Computed values

monoclinic K2Zn3O4 (space group C2/c, no. 15) by r2SCAN -> Zn–O nearest-neighbor distance 1.93 Å, K–O nearest-neighbor distance 2.68 Å
monoclinic KTbGeS4 (space group P2_1, no. 4) by r²SCAN+rVV10 -> Ge–S nearest-neighbor distance 2.18 Å, Tb–S nearest-neighbor distance 2.79 Å, K–S nearest-neighbor distance 3.16 Å
tetragonal AgInSiS4 (space group I-4, no. 82) by r2SCAN -> Si–S nearest-neighbor distance 2.13 Å, In–S nearest-neighbor distance 2.48 Å, Ag–S nearest-neighbor distance 2.55 Å
tetragonal CsAuCl3 perovskite by r²SCAN+rVV10 -> Au–Cl nearest-neighbor distance 2.31 Å, Cs–Cl nearest-neighbor distance 3.69 Å
orthorhombic arsenic pentaselenide (As2Se5) (space group Fdd2, no. 43) by r²SCAN+rVV10 -> nearest-neighbour Se–Se distance 2.35 Å, As–Se nearest-neighbor distance 2.39 Å
monoclinic RbGaCr2O8 (space group C2/m, no. 12) by r2SCAN -> Cr–O nearest-neighbor distance 1.60 Å, Ga–O nearest-neighbor distance 1.96 Å, Rb–O nearest-neighbor distance 2.95 Å
tetragonal strontium hexafluoroaurate (SrAu2F12) (space group P-4m2, no. 115) by r²SCAN+rVV10 -> Au–F nearest-neighbor distance 1.89 Å, Sr–F nearest-neighbor distance 2.61 Å
Ag2P2O7 (space group C2/m) by r2SCAN -> P–O nearest-neighbor distance 1.51 Å, Ag–O nearest-neighbor distance 2.12 Å
trigonal LaMnSbO6 (space group P312, no. 149) by r²SCAN+U -> Mn–O nearest-neighbor distance 1.91 Å, Sb–O nearest-neighbor distance 1.98 Å, La–O nearest-neighbor distance 2.45 Å
rhombohedral barium hexafluoroplumbate (BaPbF6) (space group R-3, no. 148) by r2SCAN -> Pb–F nearest-neighbor distance 2.08 Å, Ba–F nearest-neighbor distance 2.80 Å
CsYZnTe3 (space group Cmcm) by r²SCAN+rVV10 -> Zn–Te nearest-neighbor distance 2.63 Å, Y–Te nearest-neighbor distance 3.07 Å, Cs–Te nearest-neighbor distance 3.81 Å
rhombohedral Ba3V2Se8 (space group R-3m, no. 166) by r²SCAN+rVV10 -> V–Se nearest-neighbor distance 2.25 Å, Ba–Se nearest-neighbor distance 3.15 Å
orthorhombic Nb7B6C3 (space group Cmmm, no. 65) by r2SCAN -> nearest-neighbour B–B distance 1.80 Å, Nb–C nearest-neighbor distance 2.14 Å, Nb–B nearest-neighbor distance 2.35 Å
rhombohedral AlGeTe (space group R-3m, no. 166) by r²SCAN+rVV10 -> Al–Ge nearest-neighbor distance 2.45 Å, Al–Te nearest-neighbor distance 2.66 Å
monoclinic CoGe2F6 (space group C2/c, no. 15) by r²SCAN+U -> Ge–F nearest-neighbor distance 1.86 Å, Co–F nearest-neighbor distance 2.03 Å
rhombohedral ZnIn2SnO6 (space group R3, no. 146) by r2SCAN -> Zn–O nearest-neighbor distance 2.03 Å, Sn–O nearest-neighbor distance 2.04 Å, In–O nearest-neighbor distance 2.12 Å
rhombohedral thallium hexafluoroantimonate (TlSbF6) (space group R-3m, no. 166) by r2SCAN -> Sb–F nearest-neighbor distance 1.90 Å, Tl–F nearest-neighbor distance 2.95 Å
CoRe2O8 (space group P-3m1) by r²SCAN+U+rVV10 -> Re–O nearest-neighbor distance 1.71 Å, Co–O nearest-neighbor distance 2.04 Å
trigonal LiYCu2P2 (space group P-3m1, no. 164) by r2SCAN -> Cu–P nearest-neighbor distance 2.33 Å, Li–Cu nearest-neighbor distance 2.55 Å, Y–P nearest-neighbor distance 2.87 Å
orthorhombic MgCd2O3 (space group Cmc2_1, no. 36) by r2SCAN -> Mg–O nearest-neighbor distance 1.96 Å, Cd–O nearest-neighbor distance 2.19 Å
Cu2ZnSiTeSe3 (space group Cm) by r2SCAN -> Si–Se nearest-neighbor distance 2.31 Å, Cu–Se nearest-neighbor distance 2.40 Å, Zn–Se nearest-neighbor distance 2.48 Å, Si–Te nearest-neighbor distance 2.52 Å
CuInO(PO4) (space group Pnma) by r2SCAN -> P–O nearest-neighbor distance 1.51 Å, Cu–O nearest-neighbor distance 1.96 Å, In–O nearest-neighbor distance 2.09 Å
α-molybdenum monoboride by r2SCAN -> nearest-neighbour B–B distance 1.87 Å, Mo–B nearest-neighbor distance 2.31 Å
monoclinic Sr2SnF8 (space group C2/m, no. 12) by r2SCAN -> Sn–F nearest-neighbor distance 1.94 Å, Sr–F nearest-neighbor distance 2.40 Å